DFT results

| Formula | System | Method | Remark | ⁷¹Ga quadrupole coupling constant (C_Q) [MHz] | η (EFG) |
|---|---|---|---|---|---|
| amorphous InGaZnO4 | Ga atom (bonded to 5 O; 3.97 Å from the defect) at an O vacancy (charge +2; the missing O was bonded to 2 In and 1 Ga; nearest metals Ga at 2.4 Å, In at 2.5 Å, In at 2.5 Å, Ga at 3.0 Å and Zn at 3.1 Å) | r2SCAN meta-GGA | such values missed their lab check; a learned potential made the glass | -11.4 | 0.69 |